Calculated properties

Q: What does HSEsol give for trigonal Co1 Cu2 Ni3 in P3m1?
A: The density of states within about 0.2 eV of the Fermi level is 0.354 states/eV per atom, the spin polarisation near the Fermi level is -40.34 % and the largest spin moment on one atom is 2.135 μB.

Task: estimate the TM result for tetragonal Ga1 La2 Rh1 in P4/mmm.
Answer: density of states within about 0.2 eV of the Fermi level 0.775 states/eV per atom and mean Fermi velocity 4.119 10⁵ m/s

Task: estimate the DFT (r2SCAN) result for rhombohedral Ba1 Hf1 P2 in R-3m.
Answer: density of states within about 0.2 eV of the Fermi level 0.127 states/eV per atom

Task: estimate the hybrid DFT (HSE06) result for hexagonal N5 Ta2 V1 Zr2 in P-6m2.
Answer: density of states within about 0.2 eV of the Fermi level 0.321 states/eV per atom

Task: estimate the hybrid DFT (HSE06) result for tetragonal Cu5 P1 Zr1 in P4/mmm.
Answer: density of states within about 0.2 eV of the Fermi level 0.550 states/eV per atom, shear modulus (Hill average) 22.45 GPa, Young's modulus (Hill average) 63.18 GPa, elastic constant C11 158.0 GPa, elastic constant C12 91.24 GPa and elastic constant C13 93.19 GPa

Q: What does GAM give for tetragonal Au1 Ca1 Si1 Zn2 in I4mm?
A: The density of states within about 0.2 eV of the Fermi level is 0.328 states/eV per atom.

Q: What does DFT (LDA) give for BaSbAs in Cmmm (at 4.5 GPa) (remark: doubtful)?
A: The density of states within about 0.2 eV of the Fermi level is 0.289 states/eV per atom.

Q: What does DFT (PBEsol) give for cubic Al1 Co1 Nb1 Ni1 in F-43m (+2% uniaxial strain along [111])?
A: The density of states within about 0.2 eV of the Fermi level is 1.001 states/eV per atom, the mean Fermi velocity is 2.090 10⁵ m/s, the largest spin moment on one atom is 0.000 μB, the energy relative to the unstrained cell is 1.541 meV/atom, the uniaxial stress, positive in tension is 1.666 GPa and the spin polarisation near the Fermi level is -25.90 %.

Q: What does DFT (PBEsol) give for NbAuZn in Cmcm?
A: The density of states within about 0.2 eV of the Fermi level is 0.773 states/eV per atom.

Task: estimate the WC result for NbZn in P4/mmm.
Answer: density of states within about 0.2 eV of the Fermi level 0.471 states/eV per atom, mean Fermi velocity 6.136 10⁵ m/s, Drude plasma energy (mean over directions) 5.929 eV, Drude plasma energy (in the basal plane) 6.813 eV, Drude plasma energy (along c) 3.554 eV and resistivity times mean free path, ρλ (mean over directions) 9.494 10⁻¹⁶ Ω m²

Q: What does DFT (r2SCAN) give for α-Ca (-1.5% uniaxial strain along [111])?
A: The density of states within about 0.2 eV of the Fermi level is 1.164 states/eV per atom, the mean Fermi velocity is 4.438 10⁵ m/s, the Drude plasma energy (mean over directions) is 4.647 eV, the Drude plasma energy (in the basal plane) is 4.593 eV, the Drude plasma energy (along c) is 4.754 eV and the resistivity times mean free path, ρλ (mean over directions) is 12.67 10⁻¹⁶ Ω m².

Task: estimate the r²SCAN+rVV10 result for hexagonal Ag1 O2 Pd1 in P63/mmc.
Answer: density of states within about 0.2 eV of the Fermi level 0.729 states/eV per atom

Task: estimate the r²SCAN+D3(BJ)-ATM+SOC result for rhombohedral Pt3 Sn1 Sr2 in R-3m.
Answer: density of states within about 0.2 eV of the Fermi level 0.490 states/eV per atom

Task: estimate the DFT (r2SCAN) result for PbGe2Si2 in R3m.
Answer: density of states within about 0.2 eV of the Fermi level 0.051 states/eV per atom

Task: estimate the hybrid DFT (HSE06) result for hexagonal Ba1 Si2 in P6/mmm (+1% uniaxial strain along [11-20]).
Answer: density of states within about 0.2 eV of the Fermi level 0.505 states/eV per atom, mean Fermi velocity 6.785 10⁵ m/s, energy relative to the unstrained cell -0.608 meV/atom and uniaxial stress, positive in tension -0.165 GPa

Task: estimate the DFT (PBEsol) result for trigonal Ga2 In1 P1 Sb2 in P3m1.
Answer: density of states within about 0.2 eV of the Fermi level 0.091 states/eV per atom

Task: estimate the LDA (VWN) result for 1T-ZrTe2 in P-3m1 (+1.5% uniaxial strain along [1-100]).
Answer: density of states within about 0.2 eV of the Fermi level 0.319 states/eV per atom and mean Fermi velocity 4.208 10⁵ m/s

Task: estimate the r²SCAN+rVV10 result for hexagonal Ga1 S1 in P63/mmc.
Answer: density of states within about 0.2 eV of the Fermi level 0.267 states/eV per atom, mean Fermi velocity 8.763 10⁵ m/s and energy relative to the R3m structure 364.7 meV/atom

Task: estimate the hybrid DFT (HSE06) result for tetragonal Mo2 Si1 in I4/mcm.
Answer: density of states within about 0.2 eV of the Fermi level 0.559 states/eV per atom

Task: estimate the hybrid DFT (HSE06) result for triclinic Cu1 P3 Sb1 Sn2 Zn1 in P1.
Answer: density of states within about 0.2 eV of the Fermi level 0.302 states/eV per atom

Task: estimate the DFT (r2SCAN) result for trigonal Ag1 Ru1 in P3m1.
Answer: density of states within about 0.2 eV of the Fermi level 0.788 states/eV per atom, spin polarisation near the Fermi level -15.72 %, largest spin moment on one atom 1.234 μB, Drude plasma energy (mean over directions) 6.028 eV, Drude plasma energy (in the basal plane) 6.753 eV and Drude plasma energy (along c) 4.220 eV

Task: estimate the hybrid DFT (HSE06) result for tetragonal B2 Co2 La1 in I4/mmm (-3% biaxial strain in the (001) plane, other dimensions held).
Answer: density of states within about 0.2 eV of the Fermi level 0.311 states/eV per atom, energy relative to the unstrained cell 31.70 meV/atom and mean in-plane stress, positive in tension -13.78 GPa

Task: estimate the DFT (PBEsol) result for orthorhombic Ir1 Ni1 W2 in Pmmm (on the lattice of W2IrPt).
Answer: density of states within about 0.2 eV of the Fermi level 0.798 states/eV per atom, mean Fermi velocity 3.465 10⁵ m/s, Drude plasma energy (mean over directions) 5.456 eV and resistivity times mean free path, ρλ (mean over directions) 8.886 10⁻¹⁶ Ω m²

Q: What does DFT (PBEsol) give for trigonal Ga2 La1 Pt2 Sr1 in P-3m1?
A: The density of states within about 0.2 eV of the Fermi level is 0.601 states/eV per atom, the shear modulus (Hill average) is 21.40 GPa, the Young's modulus (Hill average) is 58.72 GPa, the elastic constant C11 is 134.5 GPa, the elastic constant C12 is 96.82 GPa and the elastic constant C13 is 55.64 GPa.

Q: What does hybrid DFT (HSE06) give for VMoIrAu in Pmmm?
A: The density of states within about 0.2 eV of the Fermi level is 0.410 states/eV per atom, the mean Fermi velocity is 5.703 10⁵ m/s, the shear modulus (Hill average) is 151.3 GPa, the Young's modulus (Hill average) is 384.5 GPa, the Poisson's ratio (Hill average) is 0.271 and the longitudinal speed of sound in a polycrystal is 5.615 km/s.

Q: What does hybrid DFT (HSE06) give for Tl3H2Cl in Immm (at 1.5 GPa)?
A: The density of states within about 0.2 eV of the Fermi level is 0.190 states/eV per atom.

Q: What does DFT (LDA) give for hexagonal Hf2 N1 Pb1 in P63/mmc?
A: The density of states within about 0.2 eV of the Fermi level is 0.394 states/eV per atom.

Task: estimate the MS1 result for hexagonal Al1 Au1 Ta1 in P-62m.
Answer: density of states within about 0.2 eV of the Fermi level 0.622 states/eV per atom

Q: What does DFT (LDA) give for hexagonal Au1 In1 N2 Ti4 in P-6m2?
A: The density of states within about 0.2 eV of the Fermi level is 0.576 states/eV per atom.

Q: What does hybrid DFT (HSE06) give for tetragonal Al1 Pd1 Rh1 Zn1 in P4mm?
A: The density of states within about 0.2 eV of the Fermi level is 0.213 states/eV per atom, the mean Fermi velocity is 8.069 10⁵ m/s, the shear modulus (Hill average) is 72.37 GPa, the Young's modulus (Hill average) is 190.9 GPa, the elastic constant C11 is 245.3 GPa and the elastic constant C12 is 147.4 GPa.

Q: What does revTPSS give for L12 TiPd3 (-2% biaxial strain in the (001) plane)?
A: The density of states within about 0.2 eV of the Fermi level is 0.475 states/eV per atom, the mean Fermi velocity is 2.294 10⁵ m/s, the energy relative to the unstrained cell is 12.53 meV/atom and the mean in-plane stress, positive in tension is -6.810 GPa.

Task: estimate the DFT (PBEsol) result for L12 Pt3Ag in Pm-3m (+1.6% uniaxial strain along [001]).
Answer: density of states within about 0.2 eV of the Fermi level 0.916 states/eV per atom, mean Fermi velocity 4.289 10⁵ m/s, energy relative to the unstrained cell 1.442 meV/atom and uniaxial stress, positive in tension 2.014 GPa